Simulation summary

[hybrid DFT (HSE06)] RbHgBeF6 (C2): computed VBM–CBM gap = 1.96 eV